{"compound": "tetragonal calcium zinc oxide (Ca4ZnO5)", "space_group": "I4, tetragonal", "method": "r²SCAN", "spontaneous polarization [μC cm⁻²]": 12.0, "ferroelectric switching barrier (upper bound) [meV atom⁻¹]": 3.4, "polar well depth ΔE per atom (upper bound) [meV atom⁻¹]": 3.4, "upper bound on the ideal switching field [MV/cm]": 5.3, "energy of the nonpolar reference structure relative to the polar phase [meV atom⁻¹]": 3.4}
{"compound": "monoclinic lead zirconium titanium oxide (Pb5Zr3Ti2O15)", "space_group": "Cm, monoclinic", "method": "r²SCAN", "spontaneous polarization [μC cm⁻²]": 77.9, "ferroelectric switching barrier (upper bound) [meV atom⁻¹]": 23.5, "polar well depth ΔE per atom (upper bound) [meV atom⁻¹]": 19.2, "upper bound on the ideal switching field [MV/cm]": 10.7, "energy of the nonpolar reference structure relative to the polar phase [meV atom⁻¹]": 19.2, "experiment": "PbZr0.6Ti0.4O3 (alloy, perovskite): spontaneous polarisation 26.1 μC/cm² (saturation polarisation, sputtered film)"}
{"compound": "Zn3Al2Te6", "space_group": "R3", "method": "r2SCAN+rVV10", "spontaneous polarization [μC cm⁻²]": 50.4, "ferroelectric switching barrier (upper bound) [meV atom⁻¹]": 155, "polar well depth ΔE per atom (upper bound) [meV atom⁻¹]": 155, "upper bound on the ideal switching field [MV/cm]": 44.4, "energy of the nonpolar reference structure relative to the polar phase [meV atom⁻¹]": 155}
{"compound": "monoclinic Ge1 K1 La1 Se4", "space_group": "P21, monoclinic", "method": "r2SCAN+rVV10", "spontaneous polarization [μC cm⁻²]": 8.8, "ferroelectric switching barrier (upper bound) [meV atom⁻¹]": 4.5, "polar well depth ΔE per atom (upper bound) [meV atom⁻¹]": 4.5, "upper bound on the ideal switching field [MV/cm]": 4.4, "energy of the nonpolar reference structure relative to the polar phase [meV atom⁻¹]": 4.5}
{"compound": "orthorhombic barium ruthenium oxide (Ba5Ru2O10)", "space_group": "C2221, orthorhombic", "method": "r²SCAN", "spontaneous polarization [μC cm⁻²]": 0.0}
{"compound": "triclinic zinc indium fluoride (ZnInF4)", "space_group": "P1, triclinic", "method": "r²SCAN", "spontaneous polarization [μC cm⁻²]": 26.9, "ferroelectric switching barrier (upper bound) [meV atom⁻¹]": 9.4, "polar well depth ΔE per atom (upper bound) [meV atom⁻¹]": 8.5, "upper bound on the ideal switching field [MV/cm]": 12.8, "energy of the nonpolar reference structure relative to the polar phase [meV atom⁻¹]": 8.5}
{"compound": "hexagonal gallium sulfide (Ga2S3)", "space_group": "P6122, hexagonal", "method": "r²SCAN", "spontaneous polarization [μC cm⁻²]": 0.0}
{"compound": "La2CuAlSe5", "space_group": "Cmc21", "method": "r²SCAN", "spontaneous polarization [μC cm⁻²]": 14.7, "ferroelectric switching barrier (upper bound) [meV atom⁻¹]": 56.3, "polar well depth ΔE per atom (upper bound) [meV atom⁻¹]": 56.3, "upper bound on the ideal switching field [MV/cm]": 33.7, "energy of the nonpolar reference structure relative to the polar phase [meV atom⁻¹]": 56.3}
{"compound": "monoclinic iron tin fluoride (FeSnF4)", "space_group": "C2/c, monoclinic", "method": "r2SCAN+U", "spontaneous polarization [μC cm⁻²]": 0.0}
{"compound": "monoclinic F1 Nb1 O2", "space_group": "Cc, monoclinic", "method": "r²SCAN", "spontaneous polarization [μC cm⁻²]": 30.7, "ferroelectric switching barrier (upper bound) [meV atom⁻¹]": 3.7, "polar well depth ΔE per atom (upper bound) [meV atom⁻¹]": 3.7, "upper bound on the ideal switching field [MV/cm]": 2.0, "energy of the nonpolar reference structure relative to the polar phase [meV atom⁻¹]": 3.7}
{"compound": "thoreaulite (SnTa2O6)", "method": "r²SCAN", "spontaneous polarization [μC cm⁻²]": 0.0}
{"compound": "orthorhombic magnesium zinc selenide (MgZnSe2)", "space_group": "Pmc21, orthorhombic", "method": "r2SCAN+rVV10", "spontaneous polarization [μC cm⁻²]": 54.6, "ferroelectric switching barrier (upper bound) [meV atom⁻¹]": 123, "polar well depth ΔE per atom (upper bound) [meV atom⁻¹]": 123, "upper bound on the ideal switching field [MV/cm]": 30.7, "energy of the nonpolar reference structure relative to the polar phase [meV atom⁻¹]": 123}